Computed values

Calculations on Ge substituting for Ga (next to 1 In and 3 Se) in InGaSSe (R3m) (1 in 8) with M05-2X yield a calculated E$_{LUMO}$ − E$_{HOMO}$ of 0.000 eV.